First-principles data

Q: What does r2SCAN give for B substituting for Si at the coincidence interface of tetragonal WSi2(110) with Ta-terminated WC-type TaN(0001) (1 solute per 0.71 nm², 4:9 surface unit cell match, twist angle 0.2°, TaN strain 3.1% and 2.3%) (remark: this method missed its lab check; an idealized interface, with no sites tried inside the TaN; the host has moments that may be an artifact; the conductor would break within itself first)?
A: The Rice-Wang change in the work of separation per solute atom (negative if embrittling) (solute on the WSi2 fracture surface) is 0.96 eV and the change in the work of separation per area (solute on the WSi2 fracture surface) is 0.22 J/m².

Task: estimate the r2SCAN result for Al3Sc (L12, Cu3Au structure type), Σ5 (210)[001] symmetric tilt GB, Ti on Sc site (1.12 nm² per solute atom) (remark: not checked against measurements).
Answer: Rice-Wang change in the work of separation per solute atom (negative if embrittling) (solute at its most stable site on either fracture surface) -0.10 eV, change in the work of separation per area (solute at its most stable site on either fracture surface) -0.01 J/m² and free-surface segregation energy from a substitutional site in bulk Al3Sc (negative if bound) (solute at its most stable site on either fracture surface) -0.15 eV

Task: estimate the r2SCAN result for interfacial Si in the Cu(111)/N-TiN(111) coincidence interface (N-terminated TiN) (1 solute per 0.66 nm², 4:3 surface unit cell match, twist angle 30°, TiN strain -2.4% and -2.4%) (remark: this method missed its lab check; an idealized interface, with no sites tried inside the TiN).
Answer: Rice-Wang change in the work of separation per solute atom (negative if embrittling) (solute on the TiN fracture surface) -1.35 eV and change in the work of separation per area (solute on the TiN fracture surface) -0.33 J/m²

Q: What does PBEsol give for fcc Ir symmetric tilt Σ5 (310)/[001] GB with Th solute (0.94 nm² per solute atom) (remark: only its sign in r2SCAN was checked against measurements)?
A: The Rice-Wang change in the work of separation per solute atom (negative if embrittling) (solute left where the cleavage finds it) is -1.09 eV.

Task: estimate the r2SCAN result for C substituting for Si at the coincidence interface of C54 TiSi2(001) with Si-terminated 3C-SiC(111) (one solute atom per 0.59 nm², matched at 3:7 surface cells, rotated by 10.7°, SiC strained by 1.6% and 1%, with a the shortest axis and c the longest) (remark: this method missed its lab check; an idealized interface, with no sites tried inside the SiC; includes a transfer of charge that parted faces wouldn't have).
Answer: Rice-Wang change in the work of separation per solute atom (negative if embrittling) (solute on the SiC fracture surface) 1.67 eV and change in the work of separation per area (solute on the SiC fracture surface) 0.45 J/m²

Q: What does r2SCAN give for O at the coincidence interface of Rh(111) with Ti-terminated TiN(111) (one solute atom per 1.00 nm², matched at 16:13 surface cells, rotated by 13.9°, TiN strained by -0.4% and -0.4%) (remark: this method missed its lab check; an idealized interface, with no sites tried inside the TiN; the conductor would break within itself first)?
A: The Rice-Wang change in the work of separation per solute atom (negative if embrittling) (solute on the TiN fracture surface) is -3.84 eV and the change in the work of separation per area (solute on the TiN fracture surface) is -0.61 J/m².

Q: What does r2SCAN give for interfacial Cu in the Mo(110)/Si3N4(0001) coincidence interface (beta polymorph of Si3N4) (1 solute per 1.05 nm², 15:2 surface unit cell match, twist angle 19.5°, Si3N4 strain 3.6% and 1.5%) (remark: this method missed its lab check; an idealized interface, with no sites tried inside the Si3N4; the fracture surfaces are metastable; may not be fully relaxed; includes a transfer of charge that parted faces wouldn't have)?
A: The Rice-Wang change in the work of separation per solute atom (negative if embrittling) (solute on the Si3N4 fracture surface) is -0.32 eV and the change in the work of separation per area (solute on the Si3N4 fracture surface) is -0.05 J/m².

Task: estimate the RPBE result for F at the Rh(111)/TaN(0001) coincidence interface with N-terminated WC-type TaN (1 solute per 1.00 nm², 16:13 surface unit cell match, twist angle 13.9°, TaN strain 1.5% and 1.5%) (remark: the same calculation in r2SCAN missed its lab check; an idealized interface, with no sites tried inside the TaN; the fracture surfaces are metastable).
Answer: Rice-Wang change in the work of separation per solute atom (negative if embrittling) (solute on the Rh fracture surface) -1.81 eV

Task: estimate the PBEsol result for N at the Σ19 (116)[1-10] STGB in bcc Mo (0.61 nm² per solute atom) (remark: only its sign in r2SCAN was checked against measurements).
Answer: Rice-Wang change in the work of separation per solute atom (negative if embrittling) (solute left where the cleavage finds it) -0.38 eV

Task: estimate the RPBE result for the Σ3 [1-10](112) symmetric tilt grain boundary in NiAl of CsCl type, doped with H on an interstitial site (0.80 nm² per solute atom) (remark: not checked against measurements).
Answer: Rice-Wang change in the work of separation per solute atom (negative if embrittling) (solute left where the cleavage finds it) -0.71 eV

Task: estimate the RPBE result for Cl at the coincidence-site-lattice (CSL) interface of Cu(111) and trigonal Ta2N(0001) with Ta termination (1 solute per 0.72 nm², 13:9 surface unit cell match, twist angle 13.9°, Ta2N strain -1.2% and -1.2%) (remark: the same calculation in r2SCAN missed its lab check; an idealized interface, with no sites tried inside the Ta2N; the conductor would break within itself first).
Answer: Rice-Wang change in the work of separation per solute atom (negative if embrittling) (solute on the Cu fracture surface) -3.12 eV

Task: estimate the RPBE result for P substituting for Al at the coincidence interface of Al3Sc(111) with Ti(0001) (one solute atom per 0.87 nm², matched at 1:4 surface cells, rotated by 0°, Ti strained by -1.6% and -1.6%) (remark: the same calculation in r2SCAN missed its lab check; an idealized interface, with no sites tried inside the Ti; a lower structure may exist; a lower, rearranged form isn't counted; the conductor would break within itself first).
Answer: Rice-Wang change in the work of separation per solute atom (negative if embrittling) (solute on the Al3Sc fracture surface) -0.22 eV

Q: What does PBEsol give for Ru-for-Al substitution at the Σ5 (310)[001] STGB of θ-CuAl2 (0.91 nm² per solute atom) (remark: not checked against measurements)?
A: The Rice-Wang change in the work of separation per solute atom (negative if embrittling) (solute at its most stable site on either fracture surface) is 0.27 eV.

Q: What does r2SCAN give for substitutional Al on Ni sites at the (011) twin boundary of MnP-type NiSi (0.66 nm² per solute atom) (remark: not checked against measurements)?
A: The Rice-Wang change in the work of separation per solute atom (negative if embrittling) (solute left where the cleavage finds it) is -0.74 eV, the change in the work of separation per area (solute left where the cleavage finds it) is -0.18 J/m² and the free-surface segregation energy from a substitutional site in bulk NiSi (negative if bound) (solute left where the cleavage finds it) is -1.43 eV.

Q: What does RPBE give for Mn substituting for Al at the Σ3 (112)[1-10] symmetric tilt grain boundary in RhAl with the CsCl structure (0.87 nm² per solute atom) (remark: not checked against measurements)?
A: The Rice-Wang change in the work of separation per solute atom (negative if embrittling) (solute at its most stable site on either fracture surface) is 0.16 eV.

Task: estimate the PBEsol result for In segregated at the Σ3 (111)[1-10] symmetric tilt grain boundary in fcc Cu (0.66 nm² per solute atom) (remark: only its sign in r2SCAN was checked against measurements).
Answer: Rice-Wang change in the work of separation per solute atom (negative if embrittling) (solute at its most stable site on either fracture surface) -1.21 eV

Q: What does r2SCAN give for Cl at the Σ7 (321)[-111] symmetric tilt grain boundary in fcc Rh (one solute atom per 0.81 nm²) (remark: only its sign was checked against measurements; the host has moments that may be an artifact)?
A: The Rice-Wang change in the work of separation per solute atom (negative if embrittling) (solute at its most stable site on either fracture surface) is -3.61 eV and the change in the work of separation per area (solute at its most stable site on either fracture surface) is -0.71 J/m².

Task: estimate the RPBE result for Cu at the coincidence interface of Mo(110) with Ta-terminated WC-type TaN(0001) (one solute atom per 1.05 nm², matched at 15:14 surface cells, rotated by 0.4°, TaN strained by 1.4% and -0.7%) (remark: the same calculation in r2SCAN missed its lab check; an idealized interface, with no sites tried inside the TaN).
Answer: Rice-Wang change in the work of separation per solute atom (negative if embrittling) (solute on the TaN fracture surface) -0.97 eV

Q: What does r2SCAN give for C at the coincidence interface of Al(111) with Al2-terminated α-Al2O3(0001) (one solute atom per 0.83 nm², matched at 3:1 surface cells, rotated by 30°, Al2O3 strained by 2.8% and 2.8%) (remark: this method missed its lab check; an idealized interface, with no sites tried inside the Al2O3; the interface's composition is only metastable; a lower, rearranged form isn't counted; the fracture surfaces are metastable; the conductor would break within itself first)?
A: The Rice-Wang change in the work of separation per solute atom (negative if embrittling) (solute on the Al fracture surface) is 0.41 eV and the change in the work of separation per area (solute on the Al fracture surface) is 0.08 J/m².

Q: What does r2SCAN give for C-for-Si substitution at the Σ11 (113)[1-10] symmetric tilt grain boundary in cubic fluorite-type CoSi2 (0.94 nm² per solute atom) (remark: not checked against measurements; the host has moments that may be an artifact; the fracture surfaces are metastable)?
A: The Rice-Wang change in the work of separation per solute atom (negative if embrittling) (solute at its most stable site on either fracture surface) is -0.32 eV, the change in the work of separation per area (solute at its most stable site on either fracture surface) is -0.05 J/m² and the free-surface segregation energy from a substitutional site in bulk CoSi2 (negative if bound) (solute at its most stable site on either fracture surface) is -1.72 eV.

Task: estimate the r2SCAN result for interstitial C at the (011) twin boundary in C54 TiSi2 (one solute atom per 1.13 nm², with a the shortest axis and c the longest) (remark: not checked against measurements; the fracture surfaces are metastable).
Answer: Rice-Wang change in the work of separation per solute atom (negative if embrittling) (solute at its most stable site on either fracture surface) -1.99 eV, change in the work of separation per area (solute at its most stable site on either fracture surface) -0.28 J/m² and free-surface segregation energy from an interstitial site in bulk TiSi2 (negative if bound) (solute at its most stable site on either fracture surface) -2.13 eV

Q: What does r2SCAN give for C_Si at the (211) twin boundary in C11b WSi2 (0.85 nm² per solute atom) (remark: not checked against measurements)?
A: The Rice-Wang change in the work of separation per solute atom (negative if embrittling) (solute at its most stable site on either fracture surface) is 0.19 eV, the change in the work of separation per area (solute at its most stable site on either fracture surface) is 0.04 J/m² and the free-surface segregation energy from a substitutional site in bulk WSi2 (negative if bound) (solute at its most stable site on either fracture surface) is -1.67 eV.

Task: estimate the PBEsol result for S on the Co site at the coincidence interface between CoAl(110) and Si-terminated 3C-SiC(111) (1 solute per 0.90 nm², 8:11 surface unit cell match, twist angle 12.4°, SiC strain 3.1% and -3.3%) (remark: the same calculation in r2SCAN missed its lab check; an idealized interface, with no sites tried inside the SiC; the host has moments that may be an artifact; the interface was relaxed in a higher electronic state; includes a transfer of charge that parted faces wouldn't have).
Answer: Rice-Wang change in the work of separation per solute atom (negative if embrittling) (solute on the SiC fracture surface) -2.29 eV

Task: estimate the r2SCAN result for B20-structured CoSi(001) / TiN(111) (Ti-terminated) coincidence interface containing interstitial F (1 solute per 1.15 nm², 6:15 surface unit cell match, twist angle 0°, TiN strain 1.5% and -2.4%) (remark: this method missed its lab check; an idealized interface, with no sites tried inside the TiN; may not be fully relaxed; the host has moments that may be an artifact; the interface was relaxed in a higher electronic state; the conductor would break within itself first).
Answer: Rice-Wang change in the work of separation per solute atom (negative if embrittling) (solute on the CoSi fracture surface) -1.60 eV and change in the work of separation per area (solute on the CoSi fracture surface) -0.22 J/m²